DFT results

Ca₂AgCu₂ [C2/c, no. 15] by HSEsol => DOS within ~0.2 eV of E_F 0.344 states/eV per atom